According to r²SCAN+U+rVV10, nickel(II) tellurite (NiTeO$_3$) [No. 62] has a bulk modulus of 124 GPa.
According to DFT (r2SCAN), the Ta$_2$W$_4$Mo (10$\bar{1}$7) surface [No. 166] has a work function of 4.8 eV.
According to HSE06, as a correction to r²SCAN, the Lu$_2$MoO$_6$ (4 2 $\bar{1}$) surface [No. 15] (atoms: as cut, against: SiC) has an ionisation energy by HSE06 of 7.21 eV and an electron affinity by HSE06 of 3.77 eV.
According to DFT (r2SCAN), PdSbO$_4$ [No. 14] has a density of 6.94 g/cm³, an energy above competing phases of -4 meV/atom and a cohesive energy of 4.05 eV/atom.
At the DFT (r2SCAN) level, the (221) surface of NaTl-type LiZn [Fd-3m] shows a work function of 3.1 eV.
At the r²SCAN+rVV10 level, Ag$_2$GaAlTe$_4$ [No. 82] shows an energy of formation of -0.3 eV per atom.
At the DFT (r2SCAN) level, La$_4$Al$_2$O [No. 139] shows an energy of formation of -1.0 eV per atom.
According to DFT (r2SCAN), a Cl interstitial defect in Ni$_5$B$_2$ [No. 15] (remark: with one B atom pushed out of its site) has a volume that one added Cl atom takes up of 16.9 Å³.
At the r²SCAN+rVV10 level, chromium silicon tritelluride (CrSiTe$_3$) [No. 148] shows a calculated excess of a free layer's least direct gap over its band gap of 0.28 eV, a depth of a free layer's highest filled level below the vacuum's of 5.22 eV, a step in the vacuum level across a free layer of 0.00 eV, a calculated excess of a free layer's band gap over the crystal's of 0.14 eV and a net moment of a free layer of 15.0 μB per nm².
At the HSE06 with spin-orbit coupling level, AgZn2GaSe4 [I-42m] shows an excess of the least direct gap over the band gap by HSE06 with spin-orbit coupling of 0.00 eV and a narrowing of HSE06's band gap by spin-orbit coupling of 0.10 eV.
At the r²SCAN+rVV10 level, the BiInO$_4$ (0 1 0) surface [No. 65] shows a surface energy of 0.8 J/m².
According to r²SCAN+rVV10, K$_2$SnS$_2$ [No. 14] has a bulk modulus of 19 GPa.
According to DFT (r2SCAN), Rb2Tl2PbO6 [C2/m] has a shear modulus of 27 GPa and a Young's modulus of 72 GPa.
According to DFT (r2SCAN), Ti3Ni4Zn [R-3m] has a density of 7.13 g/cm³, an energy above competing phases of 30 meV/atom, a cohesive energy of 4.65 eV/atom and a states at Fermi level of 0.81 per eV per atom.
At the DFT (r2SCAN) level, Mn$_3$Al [No. 225] (remark: the magnetic order is undecided) shows a largest atomic moment of 3.74 μB, a magnetisation of 0.74 T, a size of the spin polarisation at Fermi level of 8 % and a lead of parallel spins over the best other order of -128 meV per magnetic atom.
According to r²SCAN+U, normal spinel magnesium orthostannate has a volume of 11 Å³ per atom.